We ran r2SCAN meta-GGA on the (101) face of YRhGeO5 (Pbam) and found that its surface energy γ is 1.58 J m-2. We ran r2SCAN meta-GGA on the (101) surface of MgNb2O4 (Pnnm) and found that its surface energy γ is 1.83 J m-2. We ran r²SCAN+rVV10 on the (20-1) surface of HgZn3Se3S (Cm) and found that its surface energy γ is 0.50 J m-2. We ran r2SCAN meta-GGA on the (111) face of LiNi5Sn3 (Cmcm) (nonmagnetic calculation) (remark: perhaps lowered by a distortion) and found that its surface energy γ is 1.01 J m-2. We ran r2SCAN meta-GGA on the (104) surface of CaPd2As2 (I4/mmm) and found that its surface energy γ is 0.68 J m-2. When the (111) face of ordered Ge0.25Si0.75O2 (Cc) is calculated with r2SCAN meta-GGA (remark: may be polar), the surface energy γ is 2.15 J m-2. When the (20-3) face of LiSr3AlAs2Se2 (P2/m) is calculated with r²SCAN+rVV10, the surface energy γ is 0.56 J m-2. We ran r2SCAN meta-GGA on the (310) face of Ca4IrGa12 (Im-3m) and found that its surface energy γ is 0.81 J m-2. We ran r2SCAN meta-GGA on the (112) surface of Li16Ca8Si7O28(O2)2 (I-42m) and found that its surface energy γ is 1.01 J m-2. We ran r2SCAN meta-GGA on the (010) face of InZrF7 (P2_1/c) and found that its surface energy γ is 0.72 J m-2. When the (100) face of Er4Ir7Ge6 (Im-3m) is calculated with r2SCAN meta-GGA, the surface energy γ is 2.00 J m-2. When the (111) face of K2Mo2O7 (potassium dimolybdate) (C2/m) is calculated with r2SCAN meta-GGA, the surface energy γ is 0.23 J m-2. When the (010) face of ordered Mg0.5Zn0.5Sn0.5Ge0.5N2 (Pc) (a different cut) is calculated with r2SCAN meta-GGA, the surface energy γ is 1.77 J m-2. We ran r2SCAN meta-GGA on the (001) face of Y2Pb3O2 (I4/mmm) and found that its surface energy γ is 0.62 J m-2. When the (10-14) face of ScInO3 (R3c) is calculated with r2SCAN meta-GGA, the surface energy γ is 1.59 J m-2. When the (11-1) face of Sc6Cu2O (P2_1/c) is calculated with r²SCAN+rVV10, the surface energy γ is 1.74 J m-2. We ran r2SCAN meta-GGA on the (111) face of Hf2MnIr (Amm2) and found that its surface energy γ is 1.84 J m-2. When the (11-1) surface of monoclinic CuO (C2/c) is calculated with r²SCAN+U+rVV10, the surface energy γ is 1.38 J m-2. We ran r2SCAN meta-GGA on the (10-17) surface of HgZr(BO3)2 (R-3) and found that its surface energy γ is 0.72 J m-2. We ran r²SCAN+rVV10 on the (001) face of (CO2)(SO2F2) (P4_2cm) and found that its surface energy γ is 0.12 J m-2. We ran r2SCAN meta-GGA on the (331) face of Au2HfAl (Fm-3m) (remark: perhaps lowered by a distortion) and found that its surface energy γ is 1.28 J m-2. When the (100) surface of Zr3TaN2 (Cmcm) is calculated with r2SCAN meta-GGA, the surface energy γ is 2.29 J m-2. We ran r2SCAN meta-GGA on the (010) face of Zn3Ti2O7 (Cmc2_1) and found that its surface energy γ is 1.05 J m-2. We ran r²SCAN+rVV10 on the (0001) face of Ba3PtSe (P3m1) and found that its surface energy γ is 0.33 J m-2. When the (331) face of Li2CuZn (Fm-3m) is calculated with r2SCAN meta-GGA, the surface energy γ is 0.81 J m-2. We ran r²SCAN+U on the (211) face of Sr5Cu2O8 (I4/mmm) and found that its surface energy γ is 1.07 J m-2. When the (30-31) face of TaPd3 (P6_3/mmc) is calculated with r2SCAN meta-GGA, the surface energy γ is 2.03 J m-2. When the (12-32) face of ordered In1.5Ga0.5O3 (R-3) is calculated with r2SCAN meta-GGA, the surface energy γ is 1.40 J m-2. When the (101) surface of Ca3V2O8 (I4122) is calculated with r2SCAN meta-GGA (remark: may be polar), the surface energy γ is 0.93 J m-2. When the (110) face of Mo9O23F8 (Cm) is calculated with r²SCAN+U+rVV10 (remark: perhaps lowered by a distortion), the surface energy γ is 0.46 J m-2. When the (113) face of ZrCoGaAl4 (P4/mmm) (nonmagnetic calculation) is calculated with r2SCAN meta-GGA, the surface energy γ is 1.58 J m-2. We ran DFT (PBEsol) on the (001) surface of Ni(NO3)2 (P-1) and found that its surface energy γ is 0.15 J m-2.